First-principles data

Formula & Symmetry & Case & Functional & Remark & Electron effective mass [m_e] & lab value \\
\hline
α-nitrogen (N) & - & uniaxial strain ∥ [110]: -1.2% & HSE06+D3(BJ) & - & 1.52 & - \\
CrSiS3 & R-3 & - & r2SCAN+rVV10 & not the ground state & 0.68 & - \\
MgCN$_2$ & R$\bar{3}$m & -1% biaxial strain parallel to (11$\bar{2}$0) & mBJ & doubtful & 1.01 & - \\
TiGeO$_4$ & I4$_1$/amd & - & SCAN+rVV10 & - & 2.96 & - \\
monoclinic benzene (C$_6$H$_6$) & - & -3% biaxial strain parallel to (001) & r2SCAN+D3(BJ) & - & 1.50 & - \\
C$_6$H$_5$N$_3$OS & P2$_1$ & under 6 GPa pressure & r2SCAN+D3(BJ) & doubtful & 6.12 & - \\
GaBr2 & C2/m & - & LAK & - & 0.42 & - \\
chalcopyrite CdSnP$_2$ & - & -2% biaxial strain parallel to (100) & GGA-PBEsol & - & 0.04 & unstrained CdSnP2 (chalcopyrite, I-42d): electron mass 0.036 m_e (300 K) \\
K$_3$AuS$_2$ & R32 & - & HSE & - & 0.54 & - \\
Pb$_5$GeO$_8$ & P$\bar{1}$ & -2% biaxial strain parallel to (001) & r2SCAN+rVV10 & doubtful & 1.05 & - \\
1T-HfSe2 & P-3m1 & +3% uniaxial strain along [0001], other dimensions held & vdW-DF2 & - & 0.57 & - \\
Hg$_2$Zn$_5$S$_7$ & I$\bar{4}$m2 & -3% biaxial strain parallel to (001) & GGA-PBEsol & - & 0.13 & - \\
C$_6$H$_6$Se$_4$ & P2$_1$ & under 2 GPa pressure & r2SCAN+D3(BJ) & - & 2.25 & - \\
SbSe2 & C2/m & +2% biaxial strain in the (001) plane, other dimensions held & rVV10 & - & 0.14 & - \\
Ba3ZrSn2O9 & P4/mmm & at 3 GPa & GGA-PBEsol & - & 0.27 & - \\
SrCuSF & P4/nmm & uniaxial strain ∥ [001]: -3.6% & r²SCAN & - & 0.36 & - \\